DFT results

Cs2LiYBi2 (space group Ibam) was studied in r2SCAN+rVV10, where its formation energy equals -0.78 eV/atom.
Cs2CaYBr6 (space group P-6m2) was studied in r2SCAN+rVV10, where its formation energy equals -2.08 eV/atom.
Ac2NiTcO6 (space group P2_1) was studied in r2SCAN+U, where its formation energy equals -2.73 eV/atom.
RbNaLi3Br5 (space group P2_1) was studied in PBE, where its formation energy equals -1.59 eV/atom.
Within r2SCAN+U, CeVO4 (space group I41/amd) is found to have a formation energy of -3.19 eV/atom.
Within PBE, Li3Sr4Ag (space group Im-3m) is found to have a formation energy of -0.04 eV/atom.
Ba2AgBi (space group Fm-3m) was studied in r2SCAN+rVV10, where its formation energy equals -0.79 eV/atom.
Na2CuN (space group C2/c) was studied in HSE06, where its formation energy equals 0.06 eV/atom.
Within r2SCAN, sulvanite-type Cu3NbSe4 is found to have a formation energy of -0.61 eV/atom.
V4C3H2 (space group R-3m) was studied in r2SCAN, where its formation energy equals -0.50 eV/atom.
Within r2SCAN, LuCoTe (space group F-43m) is found to have a formation energy of -0.68 eV/atom.
Within r2SCAN+D4, Zr2Te3I4 (space group Cm) is found to have a formation energy of -0.93 eV/atom.
Within r2SCAN, UGeAs (space group I4/mmm) is found to have a formation energy of -0.67 eV/atom.
Y2V2O7 (space group Fd-3m) was studied in r2SCAN, where its formation energy equals -3.25 eV/atom.
Within r2SCAN, CeMgAl4C4 (space group P-3m1) is found to have a formation energy of -0.29 eV/atom.
Ac2AgAl (space group Fm-3m) was studied in r2SCAN, where its formation energy equals -0.26 eV/atom.
ordered Na0.5Li0.5Sb2 (space group C2/m) was studied in HSE06, where its formation energy equals -0.24 eV/atom.
Within r2SCAN, HfRuRh2 (space group P3_121) is found to have a formation energy of -0.57 eV/atom.
Within r2SCAN+rVV10, SrGeTe3 (space group R-3) is found to have a formation energy of -0.66 eV/atom.
Within r2SCAN, PtIrO4 (space group P2/m) is found to have a formation energy of -0.76 eV/atom.
Li2O2 (space group P-6m2) was studied in r2SCAN, where its formation energy equals -1.50 eV/atom. Experimentally, Li2O2 (hexagonal, P63/mmc) has a formation enthalpy of -636 kJ/mol.
Within r2SCAN, Rb2IrTe2 (space group Immm) is found to have a formation energy of -0.67 eV/atom.
Within r2SCAN+rVV10, YIr2Si2 (space group P4/nmm) is found to have a formation energy of -1.14 eV/atom.
Within r2SCAN+U, SrCaFe2O5 (space group Cm) is found to have a formation energy of -2.42 eV/atom.
La4O4SeS (space group P2/m) was studied in PBE, where its formation energy equals -3.12 eV/atom.
LiErPtSn (space group P6_3mc) was studied in PBE, where its formation energy equals -0.80 eV/atom.
HfS3 (space group P2_1/m) was studied in r2SCAN, where its formation energy equals -1.37 eV/atom.
Within r2SCAN+rVV10, LaRhTe (space group F-43m) is found to have a formation energy of -1.26 eV/atom.
Within r2SCAN, PtSbF8 (space group P-1) is found to have a formation energy of -1.92 eV/atom.
CdTl3 (space group Pm-3m) was studied in r2SCAN, where its formation energy equals 0.06 eV/atom.
Within r2SCAN, LiLuCr2O8 (space group I-4) is found to have a formation energy of -2.32 eV/atom.
Within PBE, double perovskite Sr2FeSbO6 (space group P2_1/c) is found to have a formation energy of -2.05 eV/atom.